Calculated properties

| formula | space group | case | method | result |
|---|---|---|---|---|
| NiMg₂CaO₄ | P4/mmm | - | DFT (PBE) | density 4.08 g/cm³; energy above the lowest-energy combination of other phases 173 meV per atom; cohesive energy 4.89 eV atom⁻¹ |
| AuAgP₃ | C2/m | - | r2SCAN+rVV10 | density 6.88 g/cm³; cohesive energy 3.61 eV atom⁻¹ |
| Cs2CuBeF6 | R-3m | - | r2SCAN meta-GGA | density 3.42 g/cm³; energy above the lowest-energy combination of other phases 126 meV per atom; cohesive energy 4.18 eV atom⁻¹ |
| Ni2CoGa | Fm-3m | - | r2SCAN meta-GGA | density 8.89 g/cm³; energy above the lowest-energy combination of other phases 79 meV per atom; cohesive energy 4.39 eV atom⁻¹; DOS at EF 0.61 per eV per atom |
| BeCaLi₂N₂ | R-3m | - | r2SCAN meta-GGA | density 2.23 g/cm³; energy above the lowest-energy combination of other phases 45 meV per atom; cohesive energy 3.95 eV atom⁻¹ |
| Os₃ScB₄ | Cmcm | - | DFT (PBE) | density 12.68 g/cm³; energy above the lowest-energy combination of other phases 8 meV per atom; cohesive energy 7.24 eV atom⁻¹; DOS at EF 0.22 per eV per atom |
| NbRb₂OBr₅ | I4mm | - | r2SCAN meta-GGA | density 3.84 g/cm³; energy above the lowest-energy combination of other phases 19 meV per atom; cohesive energy 3.69 eV atom⁻¹ |
| AlSbTeSe₂ | Pnma | - | r2SCAN+rVV10 | density 5.47 g/cm³; cohesive energy 3.42 eV atom⁻¹ |
| MgIr3B2 | P6222 | - | r2SCAN meta-GGA | density 13.76 g/cm³; energy above the lowest-energy combination of other phases 72 meV per atom; cohesive energy 6.27 eV atom⁻¹; DOS at EF 0.45 per eV per atom |
| ScCsBr₃ | P6₃/mmc | - | r2SCAN+rVV10 | density 4.31 g/cm³; energy above the lowest-energy combination of other phases -5 meV per atom; cohesive energy 3.83 eV atom⁻¹; DOS at EF 0.11 per eV per atom |
| ZnCdCl₄ | C2/m | - | r2SCAN+rVV10 | density 3.59 g/cm³; energy above the lowest-energy combination of other phases 29 meV per atom; cohesive energy 2.77 eV atom⁻¹ |
| Fe₂NiSiO₆ | R3 | - | r2SCAN+U | density 5.22 g/cm³; energy above the lowest-energy combination of other phases 117 meV per atom |
| RbSb₂O₅F | I4₁md | - | r2SCAN+rVV10 | density 5.23 g/cm³; energy above the lowest-energy combination of other phases -5 meV per atom; cohesive energy 4.29 eV atom⁻¹ |
| MoCrNa₂O₄ | P2/m | - | r2SCAN+U | density 4.89 g/cm³; energy above the lowest-energy combination of other phases 12 meV per atom |
| Ti₃Sb | P6₃/mmc | - | r2SCAN meta-GGA | density 6.23 g/cm³; energy above the lowest-energy combination of other phases 54 meV per atom; cohesive energy 4.54 eV atom⁻¹; DOS at EF 1.03 per eV per atom |
| GaFe₃As | P-6m2 | - | DFT (PBE) | density 7.51 g/cm³; cohesive energy 4.16 eV atom⁻¹; DOS at EF 0.65 per eV per atom |
| K3TmV2O8 | P-3m1 | - | r2SCAN meta-GGA | density 3.84 g/cm³; energy above the lowest-energy combination of other phases -35 meV per atom |
| BaNb3Sn5 | P6/mmm | no spin | r2SCAN meta-GGA | density 7.38 g/cm³; cohesive energy 4.48 eV atom⁻¹; DOS at EF 0.48 per eV per atom |
| Sr3LaP3 | Pm-3m | - | r2SCAN meta-GGA | density 3.60 g/cm³; energy above the lowest-energy combination of other phases 194 meV per atom; cohesive energy 4.04 eV atom⁻¹; DOS at EF 0.57 per eV per atom |
| PbK₄O₃ | Cc | - | DFT (PBEsol) | density 3.91 g/cm³ |
| AuCsSb | P6₃/mmc | - | r2SCAN meta-GGA | density 6.73 g/cm³; cohesive energy 2.67 eV atom⁻¹; DOS at EF 0.64 per eV per atom |
| ZnBe₂P₂ | P-3m1 | - | r2SCAN meta-GGA | density 3.55 g/cm³; energy above the lowest-energy combination of other phases 79 meV per atom; cohesive energy 3.40 eV atom⁻¹; DOS at EF 0.11 per eV per atom |
| ZnCdTe₂ | I-42d | - | r2SCAN meta-GGA | density 5.64 g/cm³; energy above the lowest-energy combination of other phases 4 meV per atom; cohesive energy 2.33 eV atom⁻¹ |
| Bi₄Pt₃Gd₄ | P-43m | - | r2SCAN meta-GGA | density 11.43 g/cm³; energy above the lowest-energy combination of other phases 47 meV per atom; cohesive energy 4.91 eV atom⁻¹; DOS at EF 0.08 per eV per atom |